First-principles data

HSE03 run on MoSe2, sheet, +1.2% uniaxial strain in its plane, at right angles to a shortest lattice vector finished: electron affinity = 3.79 eV
HSE06 hybrid DFT run on WS2 (tungsten disulphide), free-standing 2D crystal, in-plane ε_xx = ε_yy = +4.8% finished: electron affinity = 4.48 eV
DFT-LDA run on MgO (magnesia), free-standing 2D crystal finished: electron affinity = 1.62 eV
DFT (PBEsol) run on ordered Sn0.5Ge0.5Se1.25S0.75, free-standing 2D crystal, in-plane ε_xx = ε_yy = -1.2% (remark: doubtful) finished: electron affinity = 5.59 eV
DFT (PBE) run on WMo2S4TeSe, sheet, -1.5% biaxial strain in its plane (remark: doubtful) finished: electron affinity = 3.39 eV
HSE03 run on TiZr2S6, free-standing 2D crystal, uniaxially strained in-plane by +2.4%, normal to a shortest lattice vector, remaining dimensions unchanged finished: electron affinity = 5.35 eV
PBE+D3 run on Sb2SSeI2, free-standing 2D crystal, in-plane ε_xx = ε_yy = -1.5% finished: electron affinity = 4.32 eV
DFT-LDA run on Sb2S3, sheet, +2% uniaxial strain in its plane, at right angles to a shortest lattice vector, other dimensions held finished: electron affinity = 4.47 eV
r2SCAN meta-GGA run on Ge4NH4Br, free-standing 2D crystal (remark: doubtful) finished: electron affinity = 3.27 eV
LAK run on SrBiSe2F, free-standing 2D crystal finished: electron affinity = 4.29 eV
DFT-LDA run on SnPbSSe, free-standing 2D crystal, in-plane ε_xx = ε_yy = -1.5% (remark: doubtful) finished: electron affinity = 3.59 eV
rev-vdW-DF2 run on Sc2PCl2I, sheet finished: electron affinity = 3.91 eV